rev-vdW-DF2 gives the band of the symmetric C-H stretch of CH3 bonded to Si (3 modes per cell) at the reacting site before the step O-SiMe3* + WF6 → O-WF5* + SiMe3F (earlier: SiMe3(NMe2) binds at O-H and loses NMe2 as HNMe2) on low-cristobalite SiO2(101) (single-silanol coverage: 4.9 nm⁻²) (computational cell 1.6 nm² in area) (remark: not checked against measurements) an infrared intensity (per cell, field normal to the surface) of 2.5 km/mol.